amorphous Sn50In25Zn25 oxide by r2SCAN+rVV10 (remark: a learned potential made the glass) → isochoric specific heat capacity from harmonic phonons at 500 K 0.453 J g⁻¹ K⁻¹, isochoric specific heat capacity from harmonic phonons at 600 K 0.466 J g⁻¹ K⁻¹
TaMoNi amorphous alloy (atomic ratio Ta:Mo:Ni = 52:38:10) by r2SCAN meta-GGA (remark: a learned potential made the glass; some cells are partly ordered) → isochoric specific heat capacity from harmonic phonons at 100 K 0.127 J g⁻¹ K⁻¹, isochoric specific heat capacity from harmonic phonons at 150 K 0.153 J g⁻¹ K⁻¹, isochoric specific heat capacity from harmonic phonons at 200 K 0.165 J g⁻¹ K⁻¹, isochoric specific heat capacity from harmonic phonons at 250 K 0.171 J g⁻¹ K⁻¹, isochoric specific heat capacity from harmonic phonons at room temperature 0.175 J g⁻¹ K⁻¹, isochoric specific heat capacity from harmonic phonons at 400 K 0.178 J g⁻¹ K⁻¹